r²SCAN gives Sr2YbPaO6 (space group R-3m) a magnitude of the spin contribution to the ytterbium magnetic moment in the presence of SOC of 0.85 Bohr magnetons and a net spin moment with SOC of 0.91 μB per formula unit.
r²SCAN+rVV10 gives trigonal V2WSe4S2 (space group P3m1) a magnitude of the spin contribution to the vanadium magnetic moment in the presence of SOC of 1.00 Bohr magnetons.
r²SCAN+rVV10 gives hexagonal Ba6RhSb2 (space group P-62m) a magnitude of the spin contribution to the rhodium magnetic moment in the presence of SOC of 0.15 Bohr magnetons.
r²SCAN predicts that orthorhombic Ta2FeB2 (space group Cmmm) has a magnitude of the spin contribution to the iron magnetic moment in the presence of SOC of 2.16 Bohr magnetons.
r²SCAN predicts that tetragonal AcRhPO (space group P4/nmm) has a magnitude of the spin contribution to the rhodium magnetic moment in the presence of SOC of 0.28 Bohr magnetons and a net spin moment with SOC of 0.32 μB per formula unit.
r²SCAN+rVV10 predicts that orthorhombic TlCeZnTe3 (space group Cmcm) has a magnitude of the spin contribution to the cerium magnetic moment in the presence of SOC of 1.04 Bohr magnetons.
r²SCAN+U gives TlNpVCl6 (space group P-31c) a magnitude of the spin contribution to the neptunium magnetic moment in the presence of SOC of 3.57 Bohr magnetons and a magnitude of the spin contribution to the vanadium magnetic moment in the presence of SOC of 2.50 Bohr magnetons.
r²SCAN predicts that Sc3MnIr4 (space group P4/mmm) has a magnitude of the spin contribution to the manganese magnetic moment in the presence of SOC of 3.96 Bohr magnetons.
r²SCAN predicts that cubic GaV4Te4Se4 (space group F-43m) has a magnitude of the spin contribution to the vanadium magnetic moment in the presence of SOC of 1.33 Bohr magnetons and a net spin moment with SOC of 5.03 μB per formula unit.
r²SCAN predicts that orthorhombic MnCuAu14 (space group Amm2) has a magnitude of the spin contribution to the manganese magnetic moment in the presence of SOC of 4.33 Bohr magnetons.
r²SCAN+rVV10 predicts that trigonal NaInPaBr6 (space group P-31c) has a magnitude of the spin contribution to the protactinium magnetic moment in the presence of SOC of 0.90 Bohr magnetons and a net spin moment with SOC of 0.94 μB per formula unit.
r²SCAN+rVV10 predicts that monoclinic Tl2Y2PaS6 (space group C2/m) has a magnitude of the spin contribution to the protactinium magnetic moment in the presence of SOC of 0.81 Bohr magnetons and a net spin moment with SOC of 0.93 μB per formula unit.
r²SCAN+U predicts that monoclinic KPuO2(NO3)3 (space group C2/c) has a magnitude of the spin contribution to the plutonium magnetic moment in the presence of SOC of 1.52 Bohr magnetons and a net spin moment with SOC of 1.89 μB per formula unit.
r²SCAN gives Ni5Ir (space group P-62m) a magnitude of the spin contribution to the iridium magnetic moment in the presence of SOC of 0.79 Bohr magnetons and a net spin moment with SOC of 4.49 μB per formula unit.
r²SCAN gives Sc2WMn5B2 (space group P4/mbm) a magnitude of the spin contribution to the scandium magnetic moment in the presence of SOC of 0.32 Bohr magnetons, a magnitude of the spin contribution to the tungsten magnetic moment in the presence of SOC of 0.93 Bohr magnetons, a magnitude of the spin contribution to the boron magnetic moment in the presence of SOC of 0.25 Bohr magnetons and a net spin moment with SOC of 9.93 μB per formula unit.
r²SCAN+rVV10 gives monoclinic FeTaTe2 (space group Cm) a magnitude of the spin contribution to the iron magnetic moment in the presence of SOC of 1.53 Bohr magnetons.
r²SCAN+U gives trigonal Tl3Ni2CoF9 (space group P-3m1) a magnitude of the spin contribution to the nickel magnetic moment in the presence of SOC of 1.75 Bohr magnetons and a magnitude of the spin contribution to the cobalt magnetic moment in the presence of SOC of 2.65 Bohr magnetons.
r²SCAN gives tetragonal Sr2MnPt3Ga4 (space group P-4m2) a magnitude of the spin contribution to the manganese magnetic moment in the presence of SOC of 3.87 Bohr magnetons.
r²SCAN predicts that rhombohedral Rb2Hg3ZnF12 (space group R-3m) has a magnitude of the spin contribution to the mercury magnetic moment in the presence of SOC of 0.15 Bohr magnetons.
r²SCAN+rVV10 gives Gd4SnSe3 (space group I4/mmm) a magnitude of the spin contribution to the gadolinium magnetic moment in the presence of SOC of 7.04 Bohr magnetons.
r²SCAN+rVV10 gives cubic Fr2NaCmI6 (space group Fm-3m) a magnitude of the Cm spin magnetic moment with spin-orbit coupling of 6.64 Bohr magnetons and a net spin moment with SOC of 6.84 μB per formula unit.
r²SCAN predicts that tetragonal Hf2FePt (space group P4/mmm) has a magnitude of the spin contribution to the hafnium magnetic moment in the presence of SOC of 0.19 Bohr magnetons, a magnitude of the spin contribution to the iron magnetic moment in the presence of SOC of 1.80 Bohr magnetons and a net spin moment with SOC of 1.06 μB per formula unit.
r²SCAN+rVV10 gives monoclinic NaAgPuCl5 (space group C2/c) a magnitude of the spin contribution to the plutonium magnetic moment in the presence of SOC of 4.54 Bohr magnetons and a net spin moment with SOC of 4.86 μB per formula unit.
r²SCAN predicts that monoclinic CaPb2IrO6 (space group P2_1/c) has a magnitude of the spin contribution to the iridium magnetic moment in the presence of SOC of 0.84 Bohr magnetons.
r²SCAN gives orthorhombic CrThSe3 (space group Pnma) a magnitude of the spin contribution to the chromium magnetic moment in the presence of SOC of 3.46 Bohr magnetons and a net spin moment with SOC of 4.00 μB per formula unit.
r²SCAN+U predicts that trigonal CsRbNpF6 (space group P-31c) has a magnitude of the spin contribution to the neptunium magnetic moment in the presence of SOC of 2.45 Bohr magnetons and a net spin moment with SOC of 2.87 μB per formula unit.
r²SCAN+rVV10 gives cubic KReCl6 (space group F-43m) a magnitude of the spin contribution to the rhenium magnetic moment in the presence of SOC of 1.19 Bohr magnetons and a net spin moment with SOC of 1.94 μB per formula unit.
r²SCAN predicts that tetragonal Fe3CoPt12 (space group P4/mmm) has a magnitude of the spin contribution to the iron magnetic moment in the presence of SOC of 3.58 Bohr magnetons and a magnitude of the spin contribution to the cobalt magnetic moment in the presence of SOC of 2.34 Bohr magnetons.
r²SCAN gives tetragonal Sr11Ir4O24 (space group I4_1/a) a magnitude of the spin contribution to the oxygen magnetic moment in the presence of SOC of 0.13 Bohr magnetons and a net spin moment with SOC of 3.97 μB per formula unit.
r²SCAN+rVV10 gives orthorhombic LiUPuSe4 (space group Imma) a magnitude of the spin contribution to the uranium magnetic moment in the presence of SOC of 1.95 Bohr magnetons, a magnitude of the spin contribution to the plutonium magnetic moment in the presence of SOC of 4.57 Bohr magnetons and a net spin moment with SOC of 6.76 μB per formula unit.
r²SCAN gives Ra2MgPuO6 (space group Fm-3m) a magnitude of the spin contribution to the plutonium magnetic moment in the presence of SOC of 1.87 Bohr magnetons.
r²SCAN+U+rVV10 predicts that trigonal TlSrMnCl6 (space group P-3) has a magnitude of the spin contribution to the manganese magnetic moment in the presence of SOC of 4.36 Bohr magnetons.